## Sm-124 (Ba₂SmCu₄O₈)
r2SCAN meta-GGA results
ρ_calc: 6.56 g/cm^3
E_compound − E_competing phases: -11 meV/atom
total DOS at the Fermi energy: 0.15 per eV per atom

## tetragonal Zn₃BeTe₄ (I4̄2m)
r2SCAN+rVV10 results
ρ_calc: 5.59 g/cm^3
E_compound − E_competing phases: 6 meV/atom
crystal binding energy relative to isolated atoms: 2.88 eV per atom

## monoclinic SrMg₂Ga₂N₄ (Cm)
r2SCAN+rVV10 results
ρ_calc: 4.81 g/cm^3
E_compound − E_competing phases: -31 meV/atom
crystal binding energy relative to isolated atoms: 4.31 eV per atom
observed: SrMg2Ga2N4 (tetragonal, I4/m): density = 4.77 g/cm³ (173 K, calculated from X-ray cell)

## Sr2CuCoN2 (Pmmm)
r2SCAN meta-GGA results
ρ_calc: 5.27 g/cm^3
E_compound − E_competing phases: 24 meV/atom
crystal binding energy relative to isolated atoms: 4.18 eV per atom
total DOS at the Fermi energy: 0.04 per eV per atom

## tetragonal Mn₃P (I4̄)
r2SCAN meta-GGA results
ρ_calc: 6.20 g/cm^3
E_compound − E_competing phases: 24 meV/atom
crystal binding energy relative to isolated atoms: 3.66 eV per atom
total DOS at the Fermi energy: 0.60 per eV per atom
observed: density = 6.7 g/cm³

## kagome Fe₃Sn₂ (R3̄m)
r2SCAN meta-GGA results
ρ_calc: 8.19 g/cm^3
E_compound − E_competing phases: 70 meV/atom
crystal binding energy relative to isolated atoms: 4.03 eV per atom
total DOS at the Fermi energy: 0.53 per eV per atom

## tetragonal La₅As₄Br (I4/m)
r2SCAN+rVV10 results
ρ_calc: 6.11 g/cm^3
E_compound − E_competing phases: 6 meV/atom
crystal binding energy relative to isolated atoms: 5.35 eV per atom
total DOS at the Fermi energy: 0.35 per eV per atom

## orthorhombic Ir₂InB₂ (Cmmm)
r2SCAN meta-GGA results
ρ_calc: 14.03 g/cm^3
E_compound − E_competing phases: 363 meV/atom
crystal binding energy relative to isolated atoms: 5.67 eV per atom
total DOS at the Fermi energy: 0.27 per eV per atom

## orthorhombic AgHgAsO₄ (Fdd2)
r2SCAN meta-GGA results
ρ_calc: 7.35 g/cm^3
E_compound − E_competing phases: 5 meV/atom
crystal binding energy relative to isolated atoms: 3.38 eV per atom

## BaCuScTe3 (Cmcm)
r2SCAN+rVV10 results
ρ_calc: 6.01 g/cm^3
E_compound − E_competing phases: -28 meV/atom
crystal binding energy relative to isolated atoms: 4.38 eV per atom

## trigonal GaSiS₃ (P3̄1m)
r2SCAN+rVV10 results
ρ_calc: 3.23 g/cm^3
E_compound − E_competing phases: 107 meV/atom
crystal binding energy relative to isolated atoms: 4.07 eV per atom

## tetragonal MgMn₅O₈ (I4̄m2)
r2SCAN+rVV10 results
ρ_calc: 4.65 g/cm^3
E_compound − E_competing phases: 2 meV/atom
crystal binding energy relative to isolated atoms: 5.25 eV per atom

## cubic Dy₃Cu₃Sb₄ (I4̄3d)
r2SCAN meta-GGA results
ρ_calc: 8.92 g/cm^3
E_compound − E_competing phases: -5 meV/atom

## Cu2ZnGeTe2S2 (P21212)
r2SCAN+rVV10 results
ρ_calc: 5.46 g/cm^3
E_compound − E_competing phases: 78 meV/atom
crystal binding energy relative to isolated atoms: 3.47 eV per atom

## Heusler Co₂TiAl
r2SCAN meta-GGA results
ρ_calc: 6.49 g/cm^3
E_compound − E_competing phases: -81 meV/atom
crystal binding energy relative to isolated atoms: 5.04 eV per atom
total DOS at the Fermi energy: 0.25 per eV per atom

## Sr2O(CN2) (R-3m)
rev-vdW-DF2 results
ρ_calc: 3.81 g/cm^3
E_compound − E_competing phases: 24 meV/atom

## tetragonal AgHg₂AlSe₄ (I4̄2m)
r2SCAN+rVV10 results
ρ_calc: 6.66 g/cm^3
E_compound − E_competing phases: 17 meV/atom
crystal binding energy relative to isolated atoms: 2.87 eV per atom

## orthorhombic Hg₃Ti₂O₇ (Cmc2₁)
r2SCAN+rVV10 results
ρ_calc: 9.29 g/cm^3
E_compound − E_competing phases: 90 meV/atom
crystal binding energy relative to isolated atoms: 4.47 eV per atom

## orthorhombic Th₃SiBi₂ (Fddd)
r2SCAN+rVV10 results
ρ_calc: 10.00 g/cm^3
E_compound − E_competing phases: -1 meV/atom
crystal binding energy relative to isolated atoms: 5.60 eV per atom
total DOS at the Fermi energy: 0.58 per eV per atom

## rhombohedral Bi₃AsS₃ (R3m)
r2SCAN meta-GGA results
ρ_calc: 6.82 g/cm^3
E_compound − E_competing phases: 38 meV/atom
crystal binding energy relative to isolated atoms: 2.93 eV per atom
total DOS at the Fermi energy: 0.03 per eV per atom

## rhombohedral Sr₄PdO₆ (R3̄c)
r2SCAN meta-GGA results
ρ_calc: 5.65 g/cm^3
E_compound − E_competing phases: -29 meV/atom
crystal binding energy relative to isolated atoms: 5.01 eV per atom

## monoclinic CuV₄O₁₁ (Cm)
r2SCAN+U results
ρ_calc: 3.99 g/cm^3
E_compound − E_competing phases: 32 meV/atom

## MgInGaTe4 (I-4)
r2SCAN meta-GGA results
ρ_calc: 4.99 g/cm^3
E_compound − E_competing phases: 0 meV/atom
crystal binding energy relative to isolated atoms: 2.91 eV per atom

## tetragonal Li₂HfP₂ (P4̄m2)
r2SCAN+rVV10 results
ρ_calc: 4.32 g/cm^3
E_compound − E_competing phases: 263 meV/atom
crystal binding energy relative to isolated atoms: 4.20 eV per atom